Calculated properties

1. O5 Sr2 W1 in P212121: r2SCAN+U average volume per atom 13.8 A^3/atom
2. Co12 Cu1 Mn1 Sn7 Zr7 in F-43m: PBEsol average volume per atom 15.7 A^3/atom
3. B4 Nb1 Sc1 in P6/mmm: r²SCAN average volume per atom 9.5 A^3/atom
4. Bi1 Na1 Sb1 Zn1 in I4/mmm: r²SCAN average volume per atom 28.2 A^3/atom
5. Ba3 Be1 S3 Te2 in P63/mcm: r2SCAN+rVV10 average volume per atom 29.9 A^3/atom
6. LiAlW2Si3N8 in P21/m: r²SCAN average volume per atom 10.1 A^3/atom
7. C1 N1 Th2 in R-3m: r²SCAN average volume per atom 18.4 A^3/atom
8. N2 Sr1 Zr1 in R-3m: r²SCAN average volume per atom 14.6 A^3/atom